DFT results

HSE06 with spin–orbit coupling gives a Zn₀.₆₂₅Cd₀.₃₇₅S₀.₅₆₂₅Se₀.₄₃₇₅/GaP₀.₃₁₂₅As₀.₆₈₇₅ heterostructure, pseudomorphic on GaAs(110) a hole barrier from Zn0.625Cd0.375S0.5625Se0.4375 into GaP0.3125As0.6875 of -1.07 eV, a calculated energy gap of Zn₀.₆₂₅Cd₀.₃₇₅S₀.₅₆₂₅Se₀.₄₃₇₅ of 2.27 eV and a calculated energy gap of GaP0.3125As0.6875 of 1.50 eV.

r²SCAN+rVV10 gives cubic lead selenide (100) covered by hexagonal aluminum nitride (10-10) an ideal work of separation of 0.917 J m⁻², a minimum interfacial distance of 2.39 Å and an interface dipole of 0.191 eV.

r²SCAN+rVV10 gives monoclinic Ga₄GeO₈(20-1) covered by hexagonal zirconium(10-11), fit 2 a minimum interfacial distance of 2.05 Å and an interface dipole of -2.31 eV.

r²SCAN+rVV10 gives I4/mmm MoSi2(001) on I-42d AgGaS2(110) (remark: this method failed a lab check: work of separation) an ideal work of separation of 1.30 J m⁻².

r²SCAN+rVV10 gives cubic barium telluride (100) covered by tetragonal zinc silicon arsenide (100) an ideal work of separation of 0.323 J m⁻², a minimum interfacial distance of 2.68 Å and an interface dipole of 1.10 eV.

r2SCAN meta-GGA predicts that B2 YRh (Pm-3m) has a formation energy per atom of -0.9 eV per atom. In experiments on YRh (Pm-3m), the formation enthalpy is -152 kJ/mol (298 K, high temperature calorimetry).

r²SCAN+rVV10 with HSE06 band edges predicts that I41/a BaWO4(101) on Pca21 ZrO2(100) has a hole barrier from BaWO₄ into ZrO₂ of -0.222 eV and an electron barrier from ZrO₂ into BaWO₄ of 0.493 eV.

r²SCAN+rVV10 predicts that Fd-3m YIr2(100) on I4/mmm Sr3Ti2O7(001) (remark: this method failed a lab check: work of separation) has an ideal work of separation of 1.79 J m⁻².

r2SCAN meta-GGA predicts that Ti₂CN (R-3m, No. 166) has a work of adhesion Wad on Ni(111) (r2SCAN) of 2.32 J m⁻², a r2SCAN interface energy with Ni(111) of 1.42 J m⁻² and a r2SCAN wetting ratio with Ni(111) of 0.54.

r²SCAN+rVV10 gives tetragonal zirconia(001) covered by zinc-blende beryllium telluride (100) an ideal work of separation of 0.982 J m⁻², a minimum interfacial distance of 1.52 Å and an interface dipole of 0.881 eV.

r²SCAN+rVV10 with HSE06 band edges gives fcc platinum(111) on top of tetragonal cadmium tin arsenide (110) (remark: this method failed a lab check: a barrier's change between two metals on one substrate) a φBn of -0.430 eV and a φBp of 0.621 eV.

r²SCAN+rVV10 predicts that tetragonal CuBSe₂(110) covered by cubic titanium nitride (100) (remark: this method failed a lab check: work of separation) has an ideal work of separation of 0.519 J m⁻².